## amorphous 4:2:3 indium-gallium-zinc oxide, O atom (bonded to 1 In and 2 Ga at 1.91 to 2.14 Å), pristine, quenched model 5
HSE06 on r2SCAN geometries results
remark: such values missed their lab check; a learned potential made the glass
quadrupole coupling C_Q of ¹⁷O: 3.98 MHz

## indium gallium oxide (amorphous, 1 In per 2 Ga), O atom (bonded to 2 In and 2 Ga; 3.32 Å from the defect) at an O vacancy (charge 0; the missing O was bonded to 2 In and 1 Ga; nearest metals Ga at 1.6 Å, In at 1.9 Å, In at 2.4 Å, Ga at 3.0 Å and Ga at 3.4 Å)
LAK on r2SCAN geometries results
remark: such values missed their lab check; a learned potential made the glass
quadrupole coupling C_Q of ¹⁷O: 2.29 MHz

## gallium zinc oxide (amorphous, 1 Ga per 1 Zn), O atom (bonded to 1 Ga and 2 Zn at 1.85 to 2.04 Å), pristine, quenched model 2
r2SCAN with semicore states results
remark: such values missed their lab check; a learned potential made the glass
quadrupole coupling C_Q of ¹⁷O: 4.25 MHz

## am-InGaZnO4, O atom (bonded to 1 In and 2 Ga; to 1 In, 2 Ga and 1 Zn without the defect; 3.65 Å from the defect) at an O vacancy (charge +2; the missing O was bonded to 1 In and 3 Zn; nearest metals Zn at 2.2 Å, In at 2.2 Å, Zn at 2.4 Å, Zn at 2.5 Å and Zn at 3.3 Å)
r2SCAN meta-GGA results
remark: such values missed their lab check; a learned potential made the glass
quadrupole coupling C_Q of ¹⁷O: 4.86 MHz
field-gradient asymmetry η: 0.47